First-principles data

With DFT (PBE), we obtain for the (001) Ti<sub>2</sub>Pd<sub>3</sub> surface (Cmcm, no. 63) (9.1 Å thin film) (remark: doubtful: it includes the strain energy of another functional's geometry) a surface energy per unit area of 1.49 J/m². With DFT-LDA, we obtain for TaFeP (Pnma, no. 62) a N(E) within ~0.4 eV of E<sub>F</sub> of 0.440 states/eV per atom. With DFT (PBEsol), we obtain for Mg substituting for Li in CsLiMoO4 (F-43m) (1 in 4) (remark: doubtful: the moment doesn't fit the electron count, so bands are partly filled on this k-mesh) a net spin magnetisation per cell of 0.769 μ_B and a max. atomic spin moment m<sub>s</sub> of 0.074 μ_B. With DFT (PBE), we obtain for a neutral As vacancy in ordered AlAs<sub>0.5</sub>Sb<sub>0.5</sub> (R3m, no. 160) (28 atoms/cell) (remark: doubtful: the moment doesn't fit the electron count, so bands are partly filled on this k-mesh) a net spin magnetisation per cell of 0.529 μ_B and a max. atomic spin moment m<sub>s</sub> of 0.031 μ_B. With PET-OMat-S (machine-learned potential), we obtain for ordered InSb<sub>0.25</sub>As<sub>0.75</sub> (P-43m, no. 215) a maximum zone-centre phonon frequency ω<sub>max</sub> of the modelled cell of 191.1 cm-1 and a formation energy referenced to the F-43m phases of InAs and InSb of 13.87 meV/atom. Calculations on In<sub>2</sub>ScSbSe<sub>3</sub>Te<sub>3</sub> (Imm2, no. 44) with DFT (PBE) (remark: doubtful: it includes the strain energy of another functional's geometry) yield a formation enthalpy of -0.43 eV per atom. With WC, we obtain for a neutral S antisite on the Sb site (3-fold site) in a sheet of Bi<sub>2</sub>Sb<sub>2</sub>SeS<sub>3</sub>Te<sub>2</sub> (20 atoms/cell) (remark: doubtful) an E<sub>vac</sub> − E<sub>F</sub> of 5.49 eV. Calculations on Cs<sub>2</sub>TlInI<sub>4</sub> (P2/m, no. 10) with DFT (PBEsol) (remark: doubtful: it includes the strain energy of another functional's geometry) yield a formation energy referenced to the P-3m1 phases of CsTlI<sub>2</sub> and CsInI<sub>2</sub> of 0.093 meV/atom. With r2SCAN meta-GGA, we obtain for the (010) surface of AlBN2 (Cm) (5.3 Å film) a surface energy per unit area of 1.90 J/m². With DFT (PBEsol), we obtain for the (001) rock-salt scandium monoselenide surface (5.4 Å thin film) a surface energy per unit area of 0.39 J/m². Calculations on a sheet of Janus SnSSe (P3m1, no. 156) (layer count 4) with PBE+D3(BJ) yield a cleaving energy of 0.37 J/m². Measurements on Ag (phase not stated) find a band gap of 0 eV (a metal, no gap). With r2SCAN meta-GGA, we obtain for metallic silver (R-3m, no. 166) a theoretical electronic band gap of 0.00 eV. Calculations on a substitutional Hf impurity at the Mn site in Mn<sub>6</sub>FeCu (Pm-3, no. 200) (16.7% Hf-doped) with DFT (PBE) (remark: doubtful) yield a per-atom volume change ΔV/V<sub>0</sub> of 13.47 %. Calculations on a substitutional In impurity at the W site in a sheet of WSeTe (1 out of 12) with DFT (PBEsol) (remark: doubtful) yield an E<sub>vac</sub> − E<sub>F</sub> of 4.92 eV. Calculations on the (110) CoAl<sub>7</sub> surface (P2/m, no. 10) (4.8 Å thin film) with DFT-LDA yield an E<sub>vac</sub> − E<sub>F</sub> of 4.19 eV. As measured, bulk ZnGeN2 (orthorhombic, Pna21) has a band gap of 3.3 eV (direct). Calculations on the (010) orthorhombic zinc germanium dinitride surface (13.0 Å thin film) with HSE06@PBE yield a theoretical lowest direct band-gap energy E<sub>dir</sub> of 2.825 eV. With PBE+D3(BJ), we obtain for a sheet of ordered InTe<sub>0.5</sub>Se<sub>0.5</sub> (Cm, no. 8) (layer count 2) a mean nearest-neighbour (NN) spacing of 2.727 Å, a separation of the outermost nuclei along the surface normal of 14.39 Å and an avg. interlayer spacing of 8.594 Å. With SevenNet-0 (machine-learned potential), we obtain for the (001) palladium diantimonide surface (Pa-3, no. 205) (9.8 Å thin film) a surface energy per unit area of 0.27 J/m². With PBEsol+D3(BJ), we obtain for a neutral Al antisite on the Ga site (site 4 of 4) in Ga<sub>2</sub>Al<sub>2</sub>P<sub>3</sub>As (Pm, no. 6) (32-atom host supercell, chemical potentials taken from the elemental phases) (remark: doubtful: it includes the strain energy of another functional's geometry) an energy of formation of -0.26 eV. With MACE-MPA-0 (machine-learned potential), we obtain for the (010) surface of GaAl2Sb3 (Imm2) (13.2 Å film) a surface energy per unit area of 0.53 J/m². Calculations on the (110) AgSn<sub>2</sub> surface (I4/mmm, no. 139) (9.1 Å thin film) with DFT (PBE) yield a surface energy per unit area of 0.44 J/m². With DFT (PBE), we obtain for the (11-20) CSi<sub>3</sub> surface (P3m1, no. 156) (3.4 Å thin film) a surface energy per unit area of 0.55 J/m². With DFT (PBEsol), we obtain for the (10-10) zinc monoxide surface (14.0 Å thin film) a surface energy per unit area of 1.00 J/m². Calculations on a neutral Nb antisite on the Pt site in A15 Nb<sub>3</sub>Pt (32-atom simulation cell, Pt-rich chemical potentials) with PET-OMat-S (machine-learned potential) yield an energy of formation of 2.56 eV. Calculations on a neutral Ga-on-Cd antisite in Cd2InGa3O8 (R-3m) (28-atom cell) with DFT (PBE) yield a mean radial displacement of the defect's first coordination shell (positive outward) of -0.216 Å and a maximum atomic displacement in the host lattice of 0.276 Å. Calculations on a substitutional Re impurity at the Mo site in β-molybdenum digermanide (1 out of 9) with DFT (PBE) yield a unit-cell edge length a of 3.329 Å, a lattice constant c of 8.294 Å, a mean distance between the dopant and its 10 nearest neighbours of 2.732 Å and a per-atom volume change ΔV/V<sub>0</sub> of -0.219 %. With PBE+D3(BJ), we obtain for a sheet of indium(II) telluride (R3m, no. 160) (layer count 2) a cleaving energy of 0.31 J/m². With WC, we obtain for the (110) MoTi surface (Pm-3m, no. 221) (8.8 Å thin film) (remark: doubtful: it includes the strain energy of another functional's geometry) a surface energy per unit area of 2.38 J/m². With DFT (PBE), we obtain for Cu_Ni in MnNiTi₂O₆ (R3, no. 146) (sublattice concentration 1/4) a net spin magnetisation per cell of 13 μ_B and a max. atomic spin moment m<sub>s</sub> of 3.738 μ_B. Calculations on a neutral I vacancy (11-fold site) in BaI2 (P31m) (27-atom cell) with r2SCAN meta-GGA yield a net spin magnetisation per cell of 1.002 μ_B and a max. atomic spin moment m<sub>s</sub> of 0.017 μ_B. With r2SCAN meta-GGA, we obtain for the (110) half-Heusler NiMnSb surface (4.1 Å thin film) a N(E) within ~0.2 eV of E<sub>F</sub> of 0.643 states/eV per atom, a spin polarization near the Fermi level of 38.70 % and a max. atomic spin moment m<sub>s</sub> of 4.053 μ_B. Calculations on a sheet of MnSb<sub>2</sub>F<sub>12</sub> (P-1, no. 2) (layer count 2) with HSE06 hybrid DFT yield an EA of 5.45 eV.